(11-20) GaBP2 surface (R3m, #160), 3.5 Å slab by PET-OMat-S (machine-learned potential) => surface energy 0.46 J/m2
(001) NiAl2 surface (Immm, #71), 4.0 Å slab by LDA (remark: doubtful: it includes the strain energy of another functional's geometry) => surface energy 1.91 J/m2
gamma-TiCu (P4/nmm), (001) surface, 11.7 Å film by EAM (force field) => surface energy 1.81 J/m2
(110) B3 ZnO surface, 8.2 Å slab by PBE => surface energy 0.88 J/m2
(110) In3AsP2 surface (P4mm, #99), 11.3 Å slab by PBEsol (remark: doubtful: it includes the strain energy of another functional's geometry) => surface energy 0.46 J/m2
(110) Fe2CoCu surface (Pmmm, #47), 8.3 Å slab by EAM (force field) => surface energy 1.50 J/m2
rhombohedral LaGaO3 (R-3c), (11-20) surface, 8.4 Å film by RPBE (remark: doubtful: it includes the strain energy of another functional's geometry) => surface energy 0.84 J/m2
(10-10) Hf3CN2 surface (P6322, #182), 4.7 Å slab by PET-OMAD-S (machine-learned potential) => surface energy 2.98 J/m2
(010) ordered Sn0.5Si0.5O2 surface (Cmmm, #65), 6.4 Å slab by rigid-ion Morse (force field) => surface energy 1.79 J/m2
PdSe2 (Pa-3), (010) surface, 12.5 Å film by PET-OMat-S (machine-learned potential) => surface energy 0.20 J/m2
(11-20) ZrMoN2 surface (P-6m2, #187), 5.9 Å slab by PET-MAD-S 1.6 (machine-learned potential) => surface energy 2.37 J/m2
(100) ferroelectric orthorhombic HfO2 surface, 5.2 Å slab by PBEsol => surface energy 1.47 J/m2
(101) NiRu surface (P4/mmm, #123), 10.5 Å slab by SevenNet-l3i5 (machine-learned potential) => surface energy 1.90 J/m2
(11-20) BAlAsBi surface (R3m, #160), 5.9 Å slab by PBEsol => surface energy 0.62 J/m2
(100) TiWO5 surface (Pmn21, #31), 3.8 Å slab by PET-OMAD-S (machine-learned potential) => surface energy 0.49 J/m2
(100) Li3PS4 surface (I-42m, #121), 14.0 Å slab by PET-OMat-S (machine-learned potential) => surface energy 0.44 J/m2
(110) ordered Zr0.5Ti0.5N surface (P4/mmm, #123), 11.1 Å slab by PBEsol => surface energy 1.54 J/m2
In3PSb2 (I-4m2), (100) surface, 4.5 Å film by PBE => surface energy 0.32 J/m2
(100) beta-Ga2O3 surface (C2/m, #12), 17.9 Å slab by PBEsol => surface energy 0.60 J/m2
MgSnN2 (R3m), (11-20) surface, 5.1 Å film by PBE (remark: doubtful: it includes the strain energy of another functional's geometry) => surface energy 1.45 J/m2
(100) AgAuS surface (Cmcm, #63), 6.7 Å slab by PBEsol => surface energy 0.39 J/m2
(110) SrCO3 surface (Pnma, #62), 5.6 Å slab by PBE => surface energy 0.48 J/m2
(010) CuGaSSe surface (Cc, #9), 3.9 Å slab by PBE => surface energy 0.27 J/m2
(110) ordered Mg0.6Zn0.4O surface (I4/mmm, #139), 8.6 Å slab by PBE => surface energy 0.75 J/m2
(100) tetragonal Pt2Si surface, 5.9 Å slab by SevenNet-l3i5 (machine-learned potential) (remark: doubtful) => surface energy 1.19 J/m2
(11-20) IrPtAl3 surface (P3m1, #156), 4.2 Å slab by PBE => surface energy 1.56 J/m2
(110) CoNiAl2 surface (P4/mmm, #123), 6.0 Å slab by PBE (remark: doubtful: it includes the strain energy of another functional's geometry) => surface energy 1.78 J/m2
(001) tetragonal WSi2 surface (I4/mmm, #139), 7.8 Å slab by PBE (remark: doubtful: it includes the strain energy of another functional's geometry) => surface energy 2.46 J/m2
(110) TiWCr2C2 surface (P4mm, #99), 6.4 Å slab by MACE-MPA-0 (machine-learned potential) => surface energy 2.30 J/m2
(100) RuNi3 surface (Pmmn, #59), 6.2 Å slab by PBEsol => surface energy 2.38 J/m2
(010) PtPdSi2 surface (Pmc21, #26), 6.1 Å slab by PBE => surface energy 1.84 J/m2
(100) ordered Ta0.5Nb0.5N surface (Imm2, #44), 8.8 Å slab by PBEsol => surface energy 3.33 J/m2